Crystal & Symmetry & System & Functional & Remark & Result \\
\hline
LiMg6GaO8 & P4/mmm & (001) surface & DFT-r2SCAN & may be polar & surface formation energy 1.8 J/m^2 \\
TiNiSi-type SnPtLa & - & - & r²SCAN+rVV10 & - & incompressibility 104 GPa \\
FeAlO$_{5}$P & P2$_{1}$/c, #14 & gap: HSE06, wavelength: 589, thickness: 500 & r²SCAN+U with independent particles and HSE06's gap, at long wavelengths & - & zero-frequency IPA refractive index n(0) 1.61; Δn(ω→0) in the IPA 0.024 \\
SiB$_{3}$ & Imma, #74 & interstitial gallium atom & a hydrogen-like model (on r²SCAN's band mass) & a hydrogen-like estimate & donor ionization energy 0.05 eV \\
(001)-oriented Y$_{3}$AsTe$_{3}$ surface & P2$_{1}$/m, #11 & - & RPBE & - & DFT-RPBE adsorption energy E$_{ads}$ of H 0.69 eV; E$_{ads}$ of OH (RPBE) 0.03 eV; H adsorption energy minus OH adsorption energy (RPBE) 0.66 eV \\
Sn$_{4}$InPb$_{11}$Te$_{16}$ & Cm, #8 & - & HSEsol & - & magnetization M 0.0 Bohr magnetons per atom \\
Fe$_{3}$Ca$_{3}$SbSi$_{2}$O$_{14}$ & P321, #150 & - & DFT-HSE06 & - & enthalpy of formation -2.4 eV per atom \\
Fe6CoIn & P4/mmm & - & DFT-r2SCAN & - & enthalpy of formation 0.0 eV per atom \\
Ti$_{5}$Fe$_{7}$O$_{18}$ & P1, #1 & - & DFT-r2SCAN & - & enthalpy of formation -2.4 eV per atom \\
Mo$_{4}$Ti & R$\bar{3}$m, #166 & - & DFT-r2SCAN & - & average volume per atom 16 Å3/atom \\
SnZnAsP & Cc, #9 & - & evGW0 & - & calculated bandgap energy 1.2 eV \\
BaSn2 & P-3m1 & (01-11) surface & r²SCAN+rVV10 & - & surface formation energy 0.6 J/m^2 \\
Bi$_{4}$As$_{2}$Se$_{3}$ & P$\bar{3}$m1, #164 & zinc-on-bismuth substitution & r²SCAN+rVV10, against HSE06's band edges & - & donor ionization energy 0.59 eV; acceptor level above the VBM 0.02 eV; depth of the defect's deepest level from the nearer band edge 0.02 eV \\
Zn$_{2}$GeSiN$_{4}$ & P2$_{1}$, #4 & - & r²SCAN+rVV10 & - & average volume per atom 11 Å3/atom \\
MgKAsO$_{4}$ & R$\bar{3}$, #148 & - & DFT-r2SCAN & - & G 33 GPa; elastic modulus (E) 84 GPa \\
TaMnB3 & Cmcm & (010) surface & DFT-r2SCAN & - & H$_{2}$O adsorption energy ΔE$_{ads}$ in the molecular state from r2SCAN -0.50 eV \\
Sr6CaHf(BO3)6 & R-3 & neutral O vacancy, O-rich & DFT-r2SCAN & - & energy of formation 6.5 eV \\
US2O9 & P-1 & - & DFT-HSE06 & - & calculated bandgap energy 4.7 eV \\
ScPd5Ge & P4/mmm & - & DFT-r2SCAN & - & ρ 9.67 g cm⁻³; energy above the convex hull of competing phases -35 meV/atom; cohesive energy 4.81 eV per atom; DOS(E$_{F}$) 0.17 per eV per atom \\
NASICON NaZr$_{2}$P$_{3}$O$_{12}$ & - & - & r²SCAN+rVV10 & - & enthalpy of formation -3.0 eV per atom \\
anti-CdI2-type Ta$_{2}$C & - & - & DFT (LDA) & - & G 145 GPa; elastic modulus (E) 371 GPa \\
CaCu6Ge2 & I4/mmm & - & r²SCAN+rVV10 & - & ρ 7.20 g cm⁻³; energy above the convex hull of competing phases 53 meV/atom; cohesive energy 4.08 eV per atom; DOS(E$_{F}$) 0.31 per eV per atom \\
CuHg2BS4 & I-4 & - & DFT-r2SCAN & - & average volume per atom 19 Å3/atom \\
La$_{2}$NBr & P6$_{3}$/mmc, #194 & - & DFT-r2SCAN & - & G 39 GPa; elastic modulus (E) 99 GPa \\